{"formula": "TaN", "sg": "P6̄m2", "case": "(101̄0) cleavage through a layer of substitutional V on Ta sites, WC-type lattice, V density 2.95 nm⁻² or 1 in 4 primitive plane cells, charge-neutral cell, cut between atomic layers 1.70 Å apart, exposing N on one side and Ta on the other", "xc": "RPBE on rescaled r2SCAN geometries", "remark": "not checked against measurements; may be of another magnetic state; the clean faces are a reconstruction, which may need heat to form", "change in relaxed cleavage energy per vanadium atom (energy of segregation from the crystal to the cleaved surface, negative means embrittlement) [eV]": 0.28, "relative change in relaxed cleavage energy compared with the pristine crystal [%]": 4.5, "relaxed cleavage energy (sum over both faces) [J/m^2]": 3.05}
{"formula": "bare Si(100), with buckled dimers (p(2×2))", "case": "one impact of a neutral 50 eV Ar atom, incident at 55° from the normal, on a line that passes 1.52 Å from Si 0.7 Å below the top and 1.34 Å from Si 1.4 Å below the top, slab at 0 K, depths below the host's highest atom, negative above it", "xc": "r2SCAN molecular dynamics", "remark": "one trajectory, not a mean", "depth of the projectile at t = 26 fs [Å]": -1.56, "depth of the projectile at t = 30.2 fs [Å]": -1.20, "depth of the projectile at t = 48.4 fs [Å]": -0.18, "depth of the projectile at t = 51.8 fs [Å]": -0.09, "depth of the projectile at t = 98.7 fs [Å]": -0.22, "depth of the projectile at t = 179.8 fs [Å]": -1.39}